[vdW-DF2] Pd2PtHf in #123: mean density of states in a window of roughly ±0.2 eV centred on EF = 0.394 states/eV per atom, mean carrier speed at the Fermi energy = 2.346 10⁵ m/s
[r²SCAN] Ga3PAsBi in Imm2 (remark: without LO-TO splitting): highest phonon wavenumber at q = 0 (without LO–TO splitting) = 328 cm-1